Calculated properties

C2H12ClNNa2O8P2 (No. 11); r²SCAN+rVV10; rms displacement along one axis at 298 K (Cl): 0.141 Å
BaPdWO6 (No. 149); DFT-r2SCAN; rms displacement along one axis at 298 K (Ba): 0.104 Å; rms displacement along one axis at 298 K (Pd): 0.079 Å; rms displacement along one axis at 298 K (W): 0.080 Å; rms displacement along one axis at 298 K (O): 0.106 Å
AgZnF3 (No. 148); DFT-r2SCAN; rms displacement along one axis at 298 K (Ag): 0.155 Å; rms displacement along one axis at 298 K (Zn): 0.126 Å; rms displacement along one axis at 298 K (F): 0.152 Å
Sr3SF3 (No. 148); DFT-r2SCAN; rms displacement along one axis at 298 K (Sr): 0.093 Å; rms displacement along one axis at 298 K (S): 0.093 Å; rms displacement along one axis at 298 K (F): 0.112 Å
MgSc2Se4 spinel; DFT-r2SCAN; rms displacement along one axis at 298 K (Mg): 0.108 Å; rms displacement along one axis at 298 K (Sc): 0.103 Å; rms displacement along one axis at 298 K (Se): 0.099 Å
ZrS (No. 129); DFT-r2SCAN; rms displacement along one axis at 298 K (Zr): 0.092 Å; rms displacement along one axis at 298 K (S): 0.090 Å
BaSrPtO3 (No. 12); DFT-r2SCAN; rms displacement along one axis at 298 K (Ba): 0.080 Å; rms displacement along one axis at 298 K (Sr): 0.091 Å; rms displacement along one axis at 298 K (Pt): 0.064 Å; rms displacement along one axis at 298 K (O): 0.116 Å
Ca2NH (No. 227); DFT-r2SCAN; rms displacement along one axis at 298 K (Ca): 0.083 Å; rms displacement along one axis at 298 K (N): 0.085 Å; rms displacement along one axis at 298 K (H): 0.176 Å